Task: estimate the TASK result for an O vacancy near the interface of SiO2 on Si3N4 (model 2) (2-coordinated site (all Si) in amorphous SiO2, 3.2 Å away from interface 1) (remark: one site in one model; one charge is only metastable; the same calculation in HSE06 missed its lab check).
Answer: transition level above valence band of amorphous Si3N4 (+2/0) -0.46 eV and transition level above valence band of amorphous Si3N4 (+1/0) -1.15 eV